Computed values

* Ge$_{5}$C [P-62m], As$_{C}$, 16.7% As: PBEsol (remark: doubtful) density of states within about 0.4 eV of the Fermi level 0.143 states/eV per atom
* Ba$_{2}$FeNiF$_{8}$ [Cm]: PBE (remark: doubtful) density of states within about 0.4 eV of the Fermi level 0.286 states/eV per atom, spin polarisation near the Fermi level -100 %
* NbW$_{2}$MoS$_{8}$ [P3m1], In$_{W}$ (site 1 of 2), 1 in 6: r2SCAN+rVV10 density of states within about 0.4 eV of the Fermi level 0.270 states/eV per atom
* TiAs [P6$_{3}$/mmc]: revTPSS density of states within about 0.4 eV of the Fermi level 0.523 states/eV per atom